{"formula": "Ga3Zn4PtLa2", "sg": "P-4m2", "xc": "r2SCAN meta-GGA", "bandwidth of hyperbolic dispersion [eV]": 0.00, "average interband contribution to Im(ε) in the 800–2500 nm range": 39}
{"formula": "cubic Laves phase dysprosium dialuminide", "xc": "r2SCAN meta-GGA", "unscreened plasma frequency [eV]": 3.64, "rms Fermi velocity ⟨v_F²⟩^(1/2) [×10⁵ m/s]": 3.76, "product of electrical resistivity ρ and carrier mean free path λ [×10⁻¹⁶ Ω m²]": 16.9}
{"formula": "FeAgCaF6", "sg": "P42nm", "xc": "r²SCAN+U", "maximum spin moment within an atomic sphere [μ_B]": 4.09, "energy by which the best altermagnetic configuration is favored over the best non-altermagnetic one [meV per magnetic atom]": -0.9}
{"formula": "HfCoCuS4", "sg": "Imma", "xc": "r2SCAN meta-GGA", "splitting of the top two valence bands [eV]": 0.00}
{"formula": "SnMgRb", "sg": "C2/m", "xc": "r2SCAN meta-GGA", "hole effective mass at 21 degrees from the crystallographic a direction [m₀]": 0.32, "hole mass 14° off [101] [m₀]": 0.72, "b-axis hole effective mass [m₀]": 2.0}
{"formula": "MgMnV5O12", "sg": "P1", "xc": "r²SCAN+U shifted to the HSE06 gap", "theoretical blueshift of the absorption onset from the bandgap [eV]": 0.07, "E_onset (direct absorption, α = 10/μm) [eV]": 1.97, "optical absorption coefficient for vertical transitions at a wavelength of 589 nm [per μm]": 9.3, "theoretical maximum power conversion efficiency of a 0.5 μm thick solar cell from direct absorption [%]": 24.5}
{"formula": "Rh4La2Ge3Si", "sg": "P-4m2", "xc": "r2SCAN meta-GGA", "enthalpy of formation [eV atom⁻¹]": -0.97}
{"formula": "CoAsO2Cl", "sg": "P21/m", "xc": "r²SCAN+U", "average volume per atom [Å3/atom]": 14.8}